First-principles data

## polar tetragonal (P4mm) PbTiO3(001) slab between the (001) faces of two short-circuited iridium electrodes, 17 cation planes thick, ending in PbO, fcc Ir strained to fit the film, abrupt single-domain model, at the interface that the polarization points away from
r²SCAN+rVV10 results
remark: not checked against measurements
out-of-plane separation Δz between the film's outermost cations and the electrode's terminating plane: 2.63 angstrom
electrode rumpling (first atomic layer): 0.20 angstrom
QTAIM charge per unit area on the closer half of the electrode: 1.42 e/nm²
average net Bader charge of the outermost O in the film: -1.07 e
max. height of film O above the film's terminating cation layer: 0.57 angstrom

## short-circuited TaC(111)/wz-Al0.75Sc0.25N(0001)/TaC(111) heterostructure with each electrode terminated by its C plane, 8-cation-layer film, minority cations ordered in zigzag chains, rocksalt TaC electrodes strained to the film lattice, monodomain with sharp interfaces, at the contact where P points away from the electrode
r²SCAN+rVV10 results
remark: not checked against measurements
out-of-plane separation Δz between the film's outermost cations and the electrode's terminating plane: 1.89 angstrom
electrode rumpling (first atomic layer): 0.03 angstrom
QTAIM charge per unit area on the closer half of the electrode: 1.65 e/nm²
average net Bader charge of the outermost N in the film: -1.83 e
max. height of film N above the film's terminating cation layer: 0.49 angstrom